Calculated properties

PBEsol run on Ba4PbO5 (space group I4, #79), biaxially strained by +3% in the (001) plane, cell otherwise fixed (remark: without LO-TO splitting) finished: highest optical phonon frequency at Γ = 372 1/cm
r2SCAN run on In2Au4SbBi (space group Fmmm) (remark: without LO-TO splitting) finished: highest optical phonon frequency at Γ = 126 1/cm